Simulation summary

Te2SeSO8 (Cm), -2.4% uniaxial strain along [100] | mBEEF | electron band mass 0.59 mₑ
monoclinic CaAgAuGeS4 (C2, No. 5) | PBEsol | electron band mass 0.30 mₑ
monoclinic bismuth niobate (C2/c, No. 15) | PBEsol | electron band mass 1.11 mₑ
Sn6H16O4P2 (P-1), +1.5% biaxial strain in the (100) plane | optB88-vdW | electron band mass 0.57 mₑ